Simulation summary

[r²SCAN] PdPt5AlIn (Immm): volumetric mass density = 16.47 g/cm^3, mean nearest-neighbour (NN) spacing = 2.786 angstrom, cell length a = 5.573 angstrom, b-axis lattice constant = 5.608 angstrom, c = 7.897 angstrom, average distance d_avg from Pd to the 12 nearest atoms = 2.794 angstrom
[GGA-PBEsol] Ag1 Ni2 Pd6 Sn3 (C2/m, monoclinic): volumetric mass density = 11.08 g/cm^3, mean nearest-neighbour (NN) spacing = 2.733 angstrom, cell length a = 9.572 angstrom, b-axis lattice constant = 5.616 angstrom, c = 6.802 angstrom, interaxial angle β in the conventional cell = 91.21 °